Simulation summary

- gas-phase dissociation Se(NEt2)(OH) → Se(NEt2) + OH: B2GP-PLYP-D3(BJ)//ωB97X-D3(BJ) (remark: not checked against measurements) bond dissociation energy (BDE) at 0 K 2.49 eV
- gas-phase dissociation Pt(vtms)(CO)2 → Pt(vtms)(CO) + CO, vtms: vinyltrimethylsilane: r2SCAN-D4//ωB97X-D3(BJ) (remark: not checked against measurements) bond dissociation energy (BDE) at 0 K 1.57 eV
- gas-phase dissociation LaCl2(NEt2) → LaCl(NEt2) + Cl: r2SCAN-D4//ωB97X-D3(BJ) (remark: not checked against measurements) bond dissociation energy (BDE) at 0 K 5.28 eV
- gas-phase dissociation NbCl5(SMe2) → NbCl4(SMe2) + Cl: r2SCAN-D4//ωB97X-D3(BJ) (remark: not checked against measurements) bond dissociation energy (BDE) at 0 K 3.09 eV
- gas-phase dissociation Ti(OMe)4(AsH3) → Ti(OMe)3(AsH3) + OCH3: ωB97M-V//ωB97X-D3(BJ) (remark: not checked against measurements) bond dissociation energy (BDE) at 0 K 3.95 eV
- gas-phase dissociation Cu(acac)(thf) → Cu(acac) + THF, acac: acetylacetonato, thf: tetrahydrofuran: B2GP-PLYP-D3(BJ)//ωB97X-D3(BJ) (remark: not checked against measurements) bond dissociation energy (BDE) at 0 K 0.95 eV
- gas-phase dissociation Ge(OH)(OtBu) → Ge(OH) + OtBu: CCSD(T)//ωB97X-D3(BJ) (remark: not checked against measurements) bond dissociation energy (BDE) at 0 K 4.15 eV
- gas-phase dissociation SiF3(iPr-amd) → SiF3 + iPr-amd, iPr-amd: N,N'-diisopropylacetamidinato: B2GP-PLYP-D3(BJ)//ωB97X-D3(BJ) (remark: not checked against measurements) bond dissociation energy (BDE) at 0 K 4.84 eV
- gas-phase dissociation Cu(thd)2 → Cu(thd) + thd, thd: 2,2,6,6-tetramethyl-3,5-heptanedionato: ωB97M-V//ωB97X-D3(BJ) (remark: not checked against measurements) bond dissociation energy (BDE) at 0 K 3.24 eV
- PH2 + NiPr2 dissociation channel of the isolated PH2(NiPr2) molecule: CCSD(T)//ωB97X-D3(BJ) (remark: not checked against measurements) bond dissociation energy (BDE) at 0 K 2.72 eV
- gas-phase dissociation NiCp(OH) → NiCp + OH: CCSD(T)//ωB97X-D3(BJ) (remark: not checked against measurements) bond dissociation energy (BDE) at 0 K 4.11 eV
- gas-phase dissociation RhCp(CO)(thf) → RhCp(thf) + CO, thf: tetrahydrofuran: r2SCAN-D4//ωB97X-D3(BJ) (remark: not checked against measurements) bond dissociation energy (BDE) at 0 K 2.49 eV